PBEsol on r2SCAN geometries gives one impact of a neutral 75 eV Ar atom on fluorinated monoclinic HfO2(-111) surface with 18.3 F atoms per nm² (incident along the normal, aimed at a point 0.1 Å from the middle of the widest gap between the top atoms, on a line that passes 1.73 Å from F 1.0 Å above the top and 1.85 Å from F 0.3 Å above the top, slab at 0 K, at the moment of the greatest force on the projectile) (remark: not checked against measurements; one trajectory, not a mean) a potential energy change ΔE_pot from the resting slab and far-off projectile of 53.02 eV.